gaseous Ir(dmp)3, dmp: 3-dimethylaminopropyl by PBE0-D3(BJ) -> shortest Ir-C bond length (center to ligand) 2.042 Å, longest Ir–C coordination distance at the Ir center 2.046 Å, shortest Ir-N bond length (center to ligand) 2.390 Å, longest Ir–N coordination distance at the Ir center 2.416 Å, q_IAO of the central Ir 0.62 e, Bader charge of the central Ir atom 0.67 e
gaseous Ir(chd), name: (1,3-cyclohexadiene)iridium by ωB97X-D3(BJ) -> shortest Ir–C bond length (central atom to ligand) 2.035 Å, maximum centre-to-ligand Ir–C distance 2.176 Å
gaseous Ir(allyl)2⁻, singlet, anion of: bis(allyl)iridium by ωB97X-D3(BJ) -> shortest Ir–C bond length (central atom to ligand) 2.065 Å, maximum centre-to-ligand Ir–C distance 2.152 Å, allyl-Ir-allyl angle 179 degrees
gaseous IrCp(CO)(PH3)⁻, doublet, anion of: carbonyl(cyclopentadienyl)(phosphine)iridium by ωB97X-D3(BJ) (remark: the ion is at best metastable) -> shortest Ir–C bond length (central atom to ligand) 1.825 Å, maximum centre-to-ligand Ir–C distance 2.869 Å, Ir–P distance 2.179 Å, angle at Ir between C and the center of the Cp ring 137 deg, θ(C–Ir–P) 94 deg, Cp(centroid)–Ir–P angle 129 deg